the gas-phase reaction GaMe2(vinyl) → GaHMe2 + C2H2 / transition-state theory on ωB97M(2)//PBE0-D3(BJ) (remark: not checked against measurements) / log10 of the high-pressure rate constant in s⁻¹ (200 °C): -11.3 / log10 of the high-pressure rate constant in s⁻¹ (300 °C): -7.0 / log10 of the high-pressure rate constant in s⁻¹ (400 °C): -4.0